Simulation summary

According to RPA@r2SCAN, HfTiSi2 (space group C2) has an energy of mixing from TiSi and HfSi in the Cmcm structure of 22.68 meV/atom. At the r2SCAN+SOC level, IrPt11Ag4 (space group Ama2) (far pair) (remark: doubtful: it includes the strain energy of another functional's geometry) shows an interaction energy of the pair (negative for attraction) of -0.012 eV.